Q: What does rev-vdW-DF2 give for Ti4IrRh (P4/mmm)?
A: The electronic density of states near the Fermi level (within about 0.2 eV) is 0.427 states/eV per atom.